DFT results

monoclinic ordered PdGe0.25Si0.75 in Pm, Ni-for-Si substitution (site 3 of 3), 1 in 12 / r²SCAN+rVV10 / substitution energy: 0.5 eV